formula & space group & system & functional & remark & (2+/+) level relative to the valence band maximum [eV] & (2+/+) level's depth below the conduction band minimum [eV] \\
\hline
monoclinic HfO2 & P21/c & interstitial Cu, net spin 1 μB at charge +2 and 0 μB at charge +1 & HISS & this method missed its lab check & 2.99 & 3.58 \\